Simulation summary

* In₂Ga₃PAs₄ (R3m): PET-MAD-S 1.6 (machine-learned potential) lowest zone-center optical phonon frequency (negative if imaginary) 37.00 cm⁻¹
* Pd₅SnSe₂ (I4/mmm), (001) in-plane biaxial strain of -3%: rVV10 lowest zone-center optical phonon frequency (negative if imaginary) 58.03 cm⁻¹
* MnCu₂Ga (Fm3̄m): PBEsol lowest zone-center optical phonon frequency (negative if imaginary) 155.2 cm⁻¹
* AgZnSH (R3̄m), at the lattice parameters of NaZnSH: r2SCAN lowest zone-center optical phonon frequency (negative if imaginary) -98.03 cm⁻¹, average high-frequency dielectric constant 6.829, n_avg (long-wavelength limit, mean over directions) 2.613, double refraction (ne − no) 0.019